DFT results

mercury cobalt sulfide (HgCoS₂) [R3m] / HSE06 / calculated band gap: 1.86 eV
AgCuZr₂N₂S₂ [Pm] / HSE06 / calculated band gap: 2.19 eV
cobalt manganese oxide (Co₃MnO₈) [Cmmm] / r²SCAN / calculated band gap: 0.00 eV
lithium mercury indium sulfide (LiHg₂InS₄) [I-42m] / r2SCAN+rVV10 / calculated band gap: 1.18 eV
Sc-Hg-Sn compound ScHg₂Sn [Cmcm] / HSE06 / calculated band gap: 0.00 eV
Ag2Fe4S7 [P21] / HSE06 / calculated band gap: 1.22 eV
ScPtGe₂As₅ [C2/m] / r2SCAN+rVV10 / calculated band gap: 0.00 eV
chromium selenide (Cr₂Se₃) [P-31c] / r²SCAN / calculated band gap: 0.00 eV